| Crystal | Method | Electron barrier [eV] |
|---|---|---|
| interface between Nb(110) and polar orthorhombic hafnia-structured ZrO2(100) | r2SCAN+rVV10 with HSE06 band edges | 1.24 |